Calculated properties

BiCuTlCl6(100) surface [No. 5], 13.8 Å thick film
functional: r²SCAN+rVV10
net moment: 0.11 μB per atom

SnFe8(001) surface [No. 139], 7.1 Å thick film
functional: DFT-r2SCAN
net moment: 2.49 μB per atom

Al2Zn2Ce(100) surface [No. 139], 4.2 Å thick film
functional: DFT-PBEsol
net moment: 0.09 μB per atom

Co2Zn2Ga [P4/mbm], (100) surface, 11.8 Å film
functional: AM05
net moment: 0.14 μB per atom